Computed values

Calculations on Si–C bond cleavage in the low-k organosilicate cluster model Si(OSiH3)3–CH3 by two HF molecules in aqueous solution (3 further explicit waters, etchant at 1 mol/L, its parts already together, associative path) with LC-ωPBE-D3(BJ)/SMD//B3LYP-D4 (remark: this method missed its lab check) yield a Gibbs energy change ΔG for forming the prereaction complex from the separated reactants at 25 °C of 35.8 kJ mol⁻¹, a Gibbs free energy of the first transition state (Si-F bond formation and H transfer) relative to the separated reactants at 25 °C of 88.5 kJ mol⁻¹, a G(adduct intermediate) − G(separated reactants) at 25 °C of 76.8 kJ mol⁻¹, a Gibbs free energy change from the separate reactants to transition state 2 (Si–C bond rupture with 2 H transfers) at 25 °C of 181.7 kJ mol⁻¹ and a free energy of the product complex with respect to the isolated reactants at 25 °C of -57.7 kJ mol⁻¹.

Calculations on the reaction Ta(HCl)(NH2)* → Ta(NH2)* + HCl* on N-terminated ε-TaN(10-11) with harmonic transition-state theory on RPBE//rev-vdW-DF2 (remark: freeing the products takes more than this barrier; the barrier may be far too high, as the path may not begin at the reactant's lowest pose; a reactant or product has no intact minimum; further bonds break past the saddle) yield a log10 of the rate constant of the forward reaction in s⁻¹ at 200 °C of 8.5, a log10 of the rate constant of the forward reaction in s⁻¹ at 300 °C of 9.1 and a log10 of the rate constant of the forward reaction in s⁻¹ at 400 °C of 9.5.

With LAK on r²SCAN geometries, we obtain for a Zn atom (bonded to 4 O; 3.86 Å from the defect) at an O vacancy holding one H (charge -1; as H on metal; the missing O was bonded to 2 In and 1 Zn; nearest metals Zn at 1.8 Å, In at 2.3 Å, In at 2.3 Å, Ga at 3.2 Å and Ga at 3.7 Å) in amorphous InGaZnO4 of low density (4.75 g/cm³) (remark: such values missed their lab check; a learned potential made the glass; metals trap two of the electrons, and in HSE06 such forms are almost never as stable as charge +1) a C_Q (e²qQ/h) of ⁶⁷Zn of -19.1 MHz.

Calculations on an O atom (bonded to 2 In and 1 Ga; 2.77 Å from the defect) at an O vacancy holding one H (charge +1; as H on metal; the missing O was bonded to 3 In; nearest metals In at 1.8 Å, In at 2.2 Å, In at 2.3 Å, In at 3.2 Å and In at 3.6 Å) in amorphous In-Ga-Zn oxide (In:Ga:Zn = 10:1:1) with r2SCAN meta-GGA (remark: not checked against measurements; a learned potential made the glass; without the cell's charged background, about 0.2 eV higher per unit of positive charge; with the core hole its sign may differ) yield an initial-state ΔBE(O 1s) vs. the O mean in the defect-free film of 0.38 eV and an O 1s binding energy shift in the initial-state approximation, relative to the same atom without the defect of 0.34 eV.

With HISS, we obtain for V_O with added H near the a-HfO2/a-In2O3 interface (0.0 Å into the amorphous HfO2 from interface 1) (remark: one site in one model; one charge is only metastable; the glass itself may hold the carrier; the passivant doesn't stay bonded at the defect; includes a wider rearrangement of the stack; its depth differs with its charge; the same calculation in HSE06 missed its lab check) an E(+3/+1) − EV, with EV of amorphous In2O3 of 3.61 eV.

Calculations on P in place of one Mo atom 1.1 Å below the Si-terminated tetragonal MoSi2(112) surface (P relaxes off the site) with rev-vdW-DF2 (remark: this method missed its lab check on pure metals) yield a ΔE_sub (P from PH3(g) − 3/2 H2(g), Mo to Mo(s)) of 1.98 eV and a seg. energy (ref. like site at depth 5.0 Å, negative favors this site) of -2.12 eV.

With PBE0-D3(BJ)//ωB97X-D3(BJ), we obtain for the formation of the SeCl⁺/O⁻ ion pair in electron collisions with free SeOCl molecules (remark: not checked against measurements) an Eth (thermochemical, 0 K) of 11.86 eV.

Calculations on Hf0.5Zr0.5O2:Al (Pca2₁, 6.25% cation-site substitution, 1.56% of O sites vacant for charge balance) (stress-free, one quasi-random Hf15Zr15Al2O63 cell, uniform polarization reversal through the tetragonal structure) with r2SCAN meta-GGA (remark: the same calculation in r2SCAN+rVV10 missed its lab check; the tetragonal structure is distorted; real films switch at far lower fields) yield an Ec,int from the path's maximum slope, forward direction of 9.1 MV/cm and a backward intrinsic coercive field (maximum-slope estimate from the switching path) of 5.1 MV/cm.

With ωB97X-D3(BJ), we obtain for gaseous OsF4⁺ (quartet, cation of: osmium tetrafluoride) (remark: a ground state's spin is unsure) a net atomic charge of osmium in the Hirshfeld scheme of 1.19 e, a Hirshfeld (stockholder) charge of each F atom of -0.05 e, a Hirshfeld atomic spin population of osmium of 2.36 and a Hirshfeld spin on each F of 0.16.

With HSE06 (partly with r²SCAN force constants) + T-matrix and Boltzmann transport, we obtain for a carbon-on-oxygen substitution (C_{O}) in rutile GeO2 (neutral, 1e20 defects/cm³) (remark: the same calculation in r2SCAN missed its lab check; the change in the bonds probably reaches beyond the atoms calculated) a mean inverse phonon lifetime at 1.5 THz from the defect mass difference alone of 0.00044 ns⁻¹, a mean inverse phonon lifetime at 2 THz from the defect mass difference alone of 0.0013 ns⁻¹, a mean inverse phonon lifetime at 3 THz from the defect mass difference alone of 0.0061 ns⁻¹, a mean inverse phonon lifetime at 4 THz from the defect mass difference alone of 0.017 ns⁻¹, a mean inverse phonon lifetime at 6 THz from the defect mass difference alone of 0.097 ns⁻¹ and a mean inverse phonon lifetime at 8 THz from the defect mass difference alone of 0.72 ns⁻¹.

With ωB97M-V//ωB97X-D3(BJ), we obtain for the gas-phase dissociation MoO2Cl(OMe)⁺ → MoO2(OMe)⁺ + Cl (remark: not checked against measurements) an E_diss at 0 K of 2.16 eV.

With transition-state theory on r²SCAN-D4//PBE0-D3(BJ), we obtain for the gas-phase reaction AlEt2Cl → AlHEtCl + C2H4 (remark: not checked against measurements; the saddle lies below the separated products) a log10 of the first-order rate coefficient at the high-pressure limit, in s⁻¹, at 200 °C of -0.9, a log10 of the first-order rate coefficient at the high-pressure limit, in s⁻¹, at 300 °C of 1.5 and a log10 of the first-order rate coefficient at the high-pressure limit, in s⁻¹, at 400 °C of 3.3.

Calculations on wurtzite-structure AlN with 8.33% of its cation sites occupied by La ((0001) film at +3% biaxial strain, one quasi-random Al44La4N48 cell, single domain) with DFT-LDA (remark: the same calculation in r2SCAN+rVV10 missed its lab check) yield a d33,f along the film normal of 9.64 pm/V.

With RPBE//rev-vdW-DF2, we obtain for B–Cl bond cleavage in adsorbed BCl on Mo(110), leaving B* and Cl* (remark: not checked against measurements) an energy of reaction with all species adsorbed separately of -0.43 eV.

With RPBE-D3(0) on r²SCAN+rVV10 geometries, we obtain for one CO2 molecule on free-standing monolayer h-BN with a six-atom hole (one ring) whose 6 rim atoms each carry one H (remark: r2SCAN+rVV10 missed its lab check on the few such cases measured; the molecule can also react with the sheet) an adsorption energy at the physisorption minimum (negative for binding) of -0.181 eV.

With transition-state theory on HSE06-D3(BJ)//r²SCAN+rVV10, we obtain for tricarbonyl(trimethylenemethane)ruthenium adsorbed on a full inhibitor layer of 1,2,4-triazole (bound by triazole + OH* → C2H2N3* + H2O; 3.4 per nm²) on amorphous SiO2 with 4.1 OH per nm² (1.45 nm² cell) (remark: not checked against measurements; one patch of a glass that a learned potential made; the slab has a lower form; with estimated vibrations) an Arrhenius activation energy for molecular desorption (250 °C) of 0.50 eV, a log10(k_des/s⁻¹) for molecular desorption at 150 °C of 11.6 and a log10(k_des/s⁻¹) for molecular desorption at 250 °C of 12.7.

Calculations on an In atom (with a share of the trapped electrons; neighbours O at 2.05, 2.18, 2.23 and 2.25 Å; nearest metal In at 2.88 Å; 5.35 Å from the defect) at interstitial H (charge -1; as a hydroxyl; nearest metals Zn at 2.3 Å, Zn at 2.5 Å, In at 2.8 Å, In at 2.8 Å and Zn at 2.9 Å) in amorphous mixed oxide of indium, gallium and zinc in the atomic proportions 3:1:2 with HSE06 ΔSCF on r²SCAN geometries (remark: not checked against measurements; a learned potential made the glass; it may ionize in a larger cell; metals trap two of the electrons, and in HSE06 such forms are almost never as stable as charge +1; without the cell's charged background, about 0.2 eV higher per unit of positive charge) yield an In 3d XPS binding energy shift vs. the mean over In atoms in the defect-free film of -0.85 eV.

With transition-state theory on optB88-vdW//r²SCAN+rVV10, we obtain for the reaction [C4H9S]* + SiH3(NiPr2) → NiPr2* + [C4H9S]SiH3 (SiH3(NiPr2) = (diisopropylamino)silane) at a full inhibitor layer of butanethiol (bound by BuSH → C4H9S* + ½ H2; 5.7 per nm²), less one molecule per cell, on Ru(0001) (clean surface) (1.57 nm² cell, gas at 10 Pa) (remark: not checked against measurements; from a constrained structure, not a true saddle; with estimated vibrations) a log10 of the first-order rate constant for reaction of the adsorbed species, in s⁻¹, at 250 °C of -23.2.

Calculations on the short-circuited Al/o-HfO2/Al heterostructure (polar Pca2_1 phase, all layers (111)-oriented) (6 cation planes thick, fcc Al strained to fit the film, abrupt single-domain model, polarization counted from cubic fluorite) with r²SCAN+rVV10 (remark: this method missed its lab check; includes any change in the interface's bonding) yield an n-type Schottky barrier for P away from the electrode relative to P toward it of -0.17 eV, a ferroelectric modulation of the electron barrier height after scaling to a thick film (polarisation away from minus towards the electrode) of -0.16 eV and a λ_eff of -0.021 Å.

Calculations on one Ne atom on free-standing graphene with a divacancy with HSE06-D3(BJ) on r²SCAN+rVV10 geometries (remark: r2SCAN+rVV10 missed its lab check on the few such cases measured) yield an adsorption energy at the physisorption minimum (negative for binding) of -0.031 eV.

Calculations on Hf0.5Zr0.5O2:Lu (Pca2₁, 6.25% cation-site substitution, 1.56% of O sites vacant for charge balance) ((111) film at -2% biaxial strain, one quasi-random Hf15Zr15Lu2O63 cell) with r²SCAN+rVV10 yield a cell volume divided by the number of cation sites of 33.01 Å3, a mean displacement of the anions along the polar axis from the cubic fluorite positions of 0.281 Å and a σin-plane, mean (+ tensile, − compressive) of -8.1 GPa.

With harmonic transition-state theory on optB88-vdW//rev-vdW-DF2, we obtain for Mo(CO)3* → Mo(CO)2* + CO* on the Mo/N-terminated β-Mo2N(001) surface (remark: the same calculation in rev-vdW-DF2 missed its lab check on barriers; the surface itself rearranges; the saddle has no imaginary mode on a rigid slab) a common logarithm of the rate constant of the back reaction in s⁻¹ per site, at 300 °C and unit coverages of 4.7.

With r²SCAN+rVV10, we obtain for wurtzite AlN with Mg on 8.33% of the cation sites and Ti on 8.33% of the cation sites ((0001) film at -1% biaxial strain, one quasi-random Al40Mg4Ti4N48 cell) a N effective coordination number of 3.9 and an average bond length of N of 1.893 Å.

Calculations on interstitial palladium (Pd_{i}) in alpha-Si3N4 (in the growth that favours it most, with chemical potentials relative to the elements of -0.28 eV for Pd) with r²SCAN with HSE06 band edges (remark: a lower state may be missing; an unsure finite-size correction; not checked against measurements) yield a charge-state -4 formation energy (EF at the VB maximum) of 25.80 eV.